First-principles data

When Cs2LiNp2S6 (C2/m) is calculated with r2SCAN+rVV10, the zz component of the Cs electric-field-gradient tensor in its principal axis system is -14.0 ×10²¹ V/m², the asymmetry parameter of the electric field gradient at Cs is 0.16, the modulus of the cesium nuclear quadrupole coupling e²Qq/h is 1.16 MHz, the highest ν_NQR(Cs) is 0.248 MHz, the zz component of the Li electric-field-gradient tensor in its principal axis system is 0.034 ×10²¹ V/m² and the asymmetry parameter of the electric field gradient at Li is 0.17.
When WCr8 (I4/mmm) is calculated with DFT (r2SCAN), the zz component of the W electric-field-gradient tensor in its principal axis system is -10.9 ×10²¹ V/m² and the asymmetry parameter of the electric field gradient at W is 0.00.
We ran DFT (r2SCAN) on V4InGeC2 (P-6m2) and found that its zz component of the In electric-field-gradient tensor in its principal axis system is -19.0 ×10²¹ V/m², its asymmetry parameter of the electric field gradient at In is 0.00, its modulus of the indium nuclear quadrupole coupling e²Qq/h is 356 MHz, its highest ν_NQR(In) is 59.3 MHz, its zz component of the Ge electric-field-gradient tensor in its principal axis system is -17.5 ×10²¹ V/m² and its asymmetry parameter of the electric field gradient at Ge is 0.00.
We ran r2SCAN+U on AgZnFeF6 (P-31c) and found that its zz component of the Fe electric-field-gradient tensor in its principal axis system is 1.67 ×10²¹ V/m², its asymmetry parameter of the electric field gradient at Fe is 0.00, its zz component of the F electric-field-gradient tensor in its principal axis system is -6.55 ×10²¹ V/m² and its asymmetry parameter of the electric field gradient at F is 0.49.
We ran r2SCAN+rVV10 on Na3La2PuTe6 (C2/m) and found that its zz component of the La electric-field-gradient tensor in its principal axis system is 1.73 ×10²¹ V/m², its asymmetry parameter of the electric field gradient at La is 0.02, its modulus of the lanthanum nuclear quadrupole coupling e²Qq/h is 8.60 MHz and its highest ν_NQR(La) is 1.84 MHz.
When Rb2SiSe4 (C2/m) is calculated with r2SCAN+rVV10, the zz component of the Si electric-field-gradient tensor in its principal axis system is -3.21 ×10²¹ V/m² and the asymmetry parameter of the electric field gradient at Si is 0.25.
When Ca2RhSnGe (C2/m) is calculated with DFT (r2SCAN), the zz component of the Rh electric-field-gradient tensor in its principal axis system is -4.87 ×10²¹ V/m², the asymmetry parameter of the electric field gradient at Rh is 0.53, the zz component of the Sn electric-field-gradient tensor in its principal axis system is 12.0 ×10²¹ V/m², the asymmetry parameter of the electric field gradient at Sn is 0.20, the zz component of the Ge electric-field-gradient tensor in its principal axis system is 10.7 ×10²¹ V/m² and the asymmetry parameter of the electric field gradient at Ge is 0.67.
We ran r2SCAN+rVV10 on CsNBr (P-3m1) and found that its zz component of the Cs electric-field-gradient tensor in its principal axis system is -1.92 ×10²¹ V/m², its asymmetry parameter of the electric field gradient at Cs is 0.00, its modulus of the cesium nuclear quadrupole coupling e²Qq/h is 0.160 MHz, its highest ν_NQR(Cs) is 0.034 MHz, its zz component of the N electric-field-gradient tensor in its principal axis system is -11.4 ×10²¹ V/m² and its asymmetry parameter of the electric field gradient at N is 0.00.
We ran r2SCAN+U on rubidium vanadium(III) pyrophosphate (P21/c) and found that its zz component of the Rb electric-field-gradient tensor in its principal axis system is -3.81 ×10²¹ V/m², its asymmetry parameter of the electric field gradient at Rb is 0.48, its modulus of the rubidium nuclear quadrupole coupling e²Qq/h is 12.3 MHz, its highest ν_NQR(Rb) is 6.38 MHz, its zz component of the V electric-field-gradient tensor in its principal axis system is -9.01 ×10²¹ V/m² and its asymmetry parameter of the electric field gradient at V is 0.05.
When Fe6Ni5Rh (Cmmm) is calculated with DFT (r2SCAN), the zz component of the Rh electric-field-gradient tensor in its principal axis system is 1.06 ×10²¹ V/m² and the asymmetry parameter of the electric field gradient at Rh is 0.45.
When Sc2ZrInB (P4/mmm) is calculated with DFT (r2SCAN), the zz component of the B electric-field-gradient tensor in its principal axis system is -0.23 ×10²¹ V/m², the asymmetry parameter of the electric field gradient at B is 0.00, the modulus of the boron nuclear quadrupole coupling e²Qq/h is 0.222 MHz and the highest ν_NQR(B) is 0.111 MHz.
When Sr2CuAu3Al4 (P-4m2) is calculated with DFT (r2SCAN), the zz component of the Sr electric-field-gradient tensor in its principal axis system is 2.05 ×10²¹ V/m², the asymmetry parameter of the electric field gradient at Sr is 0.11, the modulus of the strontium nuclear quadrupole coupling e²Qq/h is 15.1 MHz, the highest ν_NQR(Sr) is 2.52 MHz, the zz component of the Cu electric-field-gradient tensor in its principal axis system is 1.12 ×10²¹ V/m² and the asymmetry parameter of the electric field gradient at Cu is 0.00.